Computed values

With PBEsol, we obtain for TiTa2Ge6 in C222 a density of states within about 0.2 eV of the Fermi level of 0.290 states/eV per atom, a shear modulus (Hill average) of 115.6 GPa, a Young's modulus (Hill average) of 277.8 GPa, a Poisson's ratio (Hill average) of 0.201, a longitudinal speed of sound in a polycrystal of 5.568 km/s and a transverse speed of sound in a polycrystal of 3.406 km/s.
With AM05, we obtain for a slab cut parallel to the (101) plane of Al3Fe2Mn (~8 Å thick ({310} of the parent cubic lattice), outermost Al replaced by Cd) a density of states within about 0.2 eV of the Fermi level of 0.966 states/eV per atom, a spin polarisation near the Fermi level of -61.35 % and a largest spin moment on one atom of 3.004 μB.
Calculations on Cu4Si2Y3 in C2/m with PBEsol yield a density of states within about 0.2 eV of the Fermi level of 0.432 states/eV per atom.
Calculations on Ca3CuIn3Si2 in P-62m with r2SCAN+D3(BJ) yield a density of states within about 0.2 eV of the Fermi level of 0.217 states/eV per atom.